First-principles data

compound  symmetry  system  method  result  measured
LaY2Rh9  R-3m  -  r2SCAN  Rh–Rh nearest-neighbor distance 2.63 angstrom; first-neighbor distance r(Y–Rh) 3.01 angstrom; first-neighbor distance r(La–Rh) 3.04 angstrom  -
tetragonal caesium borohydride (CsBH4)  P4_2/nmc, #137  -  r²SCAN shifted to the HSE06 gap  refractive index in the long-wavelength limit 1.52; optical permittivity ε_opt 2.31; optical constant n at 589 nm 1.54; birefringence in the long-wavelength limit 0.001; birefringence value (Δn) at λ = 589 nm 0.001; Abbe coefficient 50  CsBH4 (Fm-3m): refractive index = 1.498 (at 589 nm)
monoclinic AlPt2Y2  C2/c, #15  -  r2SCAN  modulus of rigidity (G) 41.4 GPa; elastic modulus (E) 111 GPa; Poisson's ratio (μ) 0.34; density 9.51 g/cm3; hydrostatic bulk modulus 115 GPa; universal anisotropy index (5G_V/GR + KV/KR − 6) 0.53  -
monoclinic La4SiSbS2  P2/m, #10  -  r²SCAN+rVV10  ωp 3.17 eV; root-mean-square Fermi velocity 6.21 ×10⁵ m/s; product of resistivity and mean free path 30.5 ×10⁻¹⁶ Ω m²; min. plasma freq. 3.08 eV; maximum Drude plasma frequency 3.25 eV; product of bulk resistivity and mean free path (ρ0λ) along the optimal axis 29.0 ×10⁻¹⁶ Ω m²  -
hexagonal Ag6Pd3La2  P-62m, #189  -  r2SCAN  principal component of the electric field gradient at the lanthanum site 0.80 ×10²¹ V/m²; lanthanum electric field gradient (EFG) asymmetry parameter 0.00; magnitude of e²qQ/h at the La site 3.98 MHz; highest zero-field quadrupole resonance frequency of the La nuclei 0.854 MHz; principal component of the electric field gradient at the palladium site -12.0 ×10²¹ V/m²; palladium electric field gradient (EFG) asymmetry parameter 0.35  -
orthorhombic RuBiY2O8  Cmmm, #65  -  r2SCAN  average spin moment ms per Ru site including the moments it induces 1 μB  -
Nb8Ga  Fmmm  -  r2SCAN  Nb–Nb nearest-neighbor distance 2.79 angstrom; first-neighbor distance r(Nb–Ga) 2.84 angstrom  -
trigonal V2AmK2RbO8  P-3m1, #164  -  r²SCAN shifted to the HSE06 gap  refractive index in the long-wavelength limit 1.83; optical permittivity ε_opt 3.35; optical constant n at 589 nm 1.88; birefringence in the long-wavelength limit 0.012; birefringence value (Δn) at λ = 589 nm 0.006; Abbe coefficient 20  -
orthorhombic RuNiNb  Amm2, #38  -  r2SCAN  reflectivity at 450 nm 63 %; reflectivity at 550 nm 63 %; reflectivity at 633 nm 65 %; reflectivity at 650 nm 65 %  -
monoclinic MoC3OS2Cl7  Pc, #7  -  HSE06  largest absolute integrated magnetization in any Mo atomic sphere 0.38 μB  -
C11H13NO3  P21  -  r²SCAN+rVV10  conduction-band density-of-states effective mass 14 m_e; effective conduction band density of states (300 K) 1.3e+21 per cm³; splitting between the lowest and second-lowest conduction bands 0.00 eV; mh 7.0 m_e; DOS effective mass m*_DOS (holes) 4.8 m_e; VB effective density of states at room temperature 2.6e+20 per cm³  -
tetragonal Bi3SnAg4Ba2  P-4m2, #115  tin-119 Mössbauer spectra  r²SCAN+rVV10  Sn Mössbauer shift δ (w.r.t. CaSnO3 or SnO2) 2.41 mm/s; Sn Mössbauer ΔEQ 1.67 mm/s; principal component of the electric field gradient at the tin site -20.2 ×10²¹ V/m²; tin electric field gradient (EFG) asymmetry parameter 0.00  -
Ca2Ag5Zn  Cmcm  -  r2SCAN  cell volume per atom 21.9 Å3/atom  -
tetragonal InLaLi2O4  I-42m, #121  -  r2SCAN  ab-plane hole mass 3.6 m_e; effective hole mass along the crystallographic c axis 3.7 m_e  -
tetragonal Pt4Sc4Y5  I4/m, #87  -  r2SCAN  Fermi-level density of states g(EF) in the presence of SOC 0.95 per eV per atom; cohesion energy calculated with SO coupling 5.31 eV atom⁻¹  -
monoclinic Ca3Sr2Sb4  P2_1/c, #14  -  r²SCAN+rVV10 shifted to the HSE06 gap  index of refraction at 52° to the a-axis for a wavelength of 589 nm 3.66; nb(589 nm) 4.02; index of refraction at 589 nm for light polarized 29° from the c-axis 4.37  -
monoclinic HfAg2F6  C2/c, #15  -  HSE06  calculated E_gap 4.16 eV  -
tetragonal CrMn2Rb6Cl12  I4/mmm, #139  -  r²SCAN+U+rVV10  first-neighbor distance r(Cr–Cl) 2.45 angstrom; first-neighbor distance r(Mn–Cl) 2.50 angstrom; first-neighbor distance r(Rb–Cl) 3.23 angstrom  -
monoclinic MnCa5S6  C2/m, #12  -  r2SCAN  bulk modulus B 64 GPa  -
hexagonal SnInSc4N2  P-6m2, #187  -  r2SCAN  unscreened Drude plasma frequency ħω_p 3.94 eV; minimum unscreened ħω_p over polarizations 1.43 eV; ħω of the lowest plasmon 13.05 eV; plasmonic FOM (−Re ε/Im ε) at 633 nm 0.19; solar absorptivity of the opaque material 46 %; visible transmittance T_vis at a film thickness of 10 nm 38 %  -
triclinic VAl2MgO6  P1, #1  -  r²SCAN+U  per-atom electron population of the occupied Al(3p) states 0.7; occupied Al 3p band centre relative to the VBM -5.18 eV; per-atom electron population of the occupied V(3d) states 2.9; occupied V 3d band centre relative to the VBM -3.46 eV; per-atom electron population of the occupied O(2p) states 5.1; occupied O 2p band centre relative to the VBM -3.71 eV  -
monoclinic Zn7Au4La3  C2/m, #12  -  r2SCAN  first-neighbor distance r(Au–Zn) 2.62 angstrom; Zn–Zn nearest-neighbor distance 2.64 angstrom; first-neighbor distance r(La–Au) 3.09 angstrom; first-neighbor distance r(La–Zn) 3.13 angstrom  -
tetragonal ordered Hf0.5Zr0.5Al  P4/mmm, #123  -  r2SCAN  Fermi-level density of states g(EF) in the presence of SOC 0.67 per eV per atom; cohesion energy calculated with SO coupling 5.13 eV atom⁻¹  -
tetragonal CrTl2F5  P4/mmm, #123  -  r²SCAN+U  cell volume per atom 18.8 Å3/atom  -